- CrTiSiN (R3m), (11-20) surface, 8.7 Å film: GAM density of states within about 0.2 eV of the Fermi level 0.575 states/eV per atom, spin polarisation near the Fermi level 14.37 %, largest spin moment on one atom 3.332 μB
- (110) TiWN surface (I4_1md), film 7.4 angstroms in thickness: r²SCAN+SOC work function 3.58 eV
- RuRh, (10-11)-oriented slab, thickness ≈ 9 Å, indexed as {20-21} in the underlying hexagonal cell, Pt substituted for the outermost Rh: hybrid DFT (HSE06) density of states within about 0.2 eV of the Fermi level 0.832 states/eV per atom
- ZrAu2, (100)-oriented slab, around 7 Å in thickness: HSE12s theoretical band gap 0.00 eV
- Zr2In9 (P-3m1), niobium-for-zirconium substitution, site fraction 1/6: r²SCAN-L (remark: doubtful: it includes the strain energy of another functional's geometry) substitution energy 1.28 eV
- Co3Pt2Ni4 (C2/m): SevenNet-l3i5 (machine-learned potential) bulk modulus 245 GPa
- (10-10) hexagonal close-packed Sn surface, film 11.7 angstroms in thickness: HSE03+SOC theoretical band gap 0.00 eV; vs lab value: bulk Sn (α (gray tin)): band gap = 0.0 eV
- BaSrTe2 (P4/mmm), (110) surface, 6.8 Å film: rev-vdW-DF2 electron affinity 2.66 eV
- Ca4Al2N (I4_1/amd): DFT (PBEsol) formation energy -0.53 eV per atom
- Mg3HgZn2Te6 (P3m1), Tl substituting for Hg, 1 in 4: DFT (r2SCAN) (remark: doubtful: the moment doesn't fit the electron count, so bands are partly filled on this k-mesh) net spin moment of the cell 0.557 μB, largest spin moment on one atom 0.102 μB
- Sr3Pd7Si2 (C2/m), Bi substituting for Si, 1 in 6: PET-OMat-S (machine-learned potential) substitution energy 2.11 eV
- TlSn2Br5 (Fmmm), cadmium-for-thallium substitution, site fraction 1/4: DFT (LDA) net spin moment of the cell 0.997 μB, largest spin moment on one atom 0.303 μB
- InAl5As2Sb4 (P3m1), silicon-for-antimony substitution (site 3 of 4), site fraction 1/12: DFT (r2SCAN) lattice constant a 4.253 Å, lattice constant c 21.14 Å, mean distance from the doped site to its 4 nearest neighbours 2.448 Å, change in volume per atom -1.681 %
- MgTi2Pt2 (P4/mbm): optB88-vdW (remark: doubtful: it includes the strain energy of another functional's geometry) formation energy -0.79 eV per atom
- YSc6Se8 (I4/mmm): DFT (r2SCAN) lattice constant a 7.739 Å, lattice constant c 10.92 Å
- RbYIn2I6 (R3): MS-PBEl hole mass (harmonic mean over directions) 0.917 m_e
- Nb4GaC2 (R-3m), neutral gallium on the carbon site, 28-atom supercell, referenced to the pure elements: hybrid DFT (HSE06) (remark: doubtful: it includes the strain energy of another functional's geometry) formation energy 5.17 eV
- Cu2CdSnTe4 (I-42m), W substituting for Cd, 1 in 4: DFT (r2SCAN) (remark: doubtful: the moment doesn't fit the electron count, so bands are partly filled on this k-mesh) theoretical gap between filled and empty levels 0.000 eV
- (110) KAuC2 surface (P4/mmm), film 9.0 angstroms in thickness: PET-OMAD-S (machine-learned potential) surface energy 0.13 J/m²
- ZrPtS3Te (P3m1), arsenic-for-sulfur substitution (site 3 of 3), doped with 16.7% arsenic: r²SCAN+rVV10 lattice constant a 3.718 Å, lattice constant c 11.57 Å, mean distance from the doped site to its 3 nearest neighbours 2.471 Å, change in volume per atom 0.406 %
- LaPd9In2 (P4/mmm), neutral Pd vacancy (site 1 of 4), 24-atom cell, from the pure elements: hybrid DFT (HSE06) (remark: doubtful: it includes the strain energy of another functional's geometry) formation energy 1.34 eV
- SnSe2, sheet: HSE06@PBE electron affinity 5.02 eV
- (110) MnNiSn surface (F-43m), film 10.2 angstroms in thickness: r²SCAN+rVV10 work function 4.41 eV
- (10-10) WTi2O6 surface (P-31m), film 12.9 angstroms in thickness: HSEsol magnetic moment 0.22 μB per atom
- V3Cu2 (I4/mmm): HISS density of states within about 0.4 eV of the Fermi level 0.479 states/eV per atom
- InGa3Al3Sb7 (Imm2), neutral Ga vacancy (site 1 of 3), 28-atom cell, from the pure elements: DFT (PBEsol) formation energy 2.29 eV
- L10 VRh, molybdenum-for-vanadium substitution, site fraction 1/16: DFT (PBEsol) substitution energy 0.39 eV
- Cs2AgPbBrCl5 (I4): rev-vdW-DF2 density of states within about 0.4 eV of the Fermi level 0.160 states/eV per atom
- Ru4CoNi3Al8 (I4/mmm): r²SCAN-L (remark: doubtful: it includes the strain energy of another functional's geometry) formation energy -0.73 eV per atom
- CuAu3Ag2In4Sn2 (Fmm2): hybrid DFT (HSE06) volume 22.6 Å³ per atom
- (110) VN surface (I4_1md), film 7.5 angstroms in thickness: hybrid DFT (HSE06) theoretical band gap 0.75 eV; vs lab value: bulk VN (NaCl type, Fm-3m): band gap = 0 eV (a metal, no gap)
- Fe11Co5 (P4/mmm), neutral iron vacancy defect (site 3 of 4), 32-atom supercell, Fe-rich conditions: r²SCAN+rVV10 (remark: doubtful: it includes the strain energy of another functional's geometry) formation energy 1.97 eV